Simulation summary

PBEsol predicts that tetragonal CuAlSnTe4 (space group I-4, tetragonal) has a bulk modulus B0 of 31 GPa.

PBEsol predicts that orthorhombic MgZn2Ga3 (space group Cmmm, orthorhombic) has an a of 4.093 Å, a b of 12.12 Å, a c-axis lattice parameter of 3.996 Å, a theoretical density of 6.102 g/cm^3 and a mean nearest-neighbor separation of 2.795 Å.

HSE12s+SOC predicts that Hf3S (space group R-3c) has an electronic density of states near the Fermi level (within about 0.2 eV) of 0.474 states/eV per atom.

PBEsol gives tetragonal ordered Cs1.5Rb0.5Se (space group P-4m2, tetragonal) a directionally averaged hole effective mass (harmonic mean) of 1.855 m0, a GH of 5.62 GPa, a VRH Young's modulus of 14.88 GPa, a C11 of 21.33 GPa and a C12 of 11.93 GPa.

r²SCAN gives orthorhombic SrLaAuSTe2 (space group Cmcm, orthorhombic) (+0.8% (001) biaxial strain) a computed smallest valence-to-conduction band gap at the same k-point of 1.100 eV.

r²SCAN+rVV10 gives tetragonal Hf3Te2 (space group I4/mmm, tetragonal) ([100] axis strained uniaxially by +1.5%) an electronic density of states near the Fermi level (within about 0.2 eV) of 0.429 states/eV per atom, a ΔE vs. the undeformed cell of 1.606 meV/atom and an applied uniaxial stress (σ > 0 for tension) of 1.492 GPa.

PET-OMat-S (machine-learned potential) gives monoclinic Hf2TaNbSiGe (space group C2/c, monoclinic) a transverse sound velocity vt of the polycrystalline aggregate of 2.548 km s⁻¹ and a θD from the mean sound velocity of 322.1 K.

r²SCAN predicts that monoclinic Fr2Na3Cl5 (space group C2/m, monoclinic) has a softest optical mode frequency at q = 0 (negative if unstable) of 37.65 cm-1.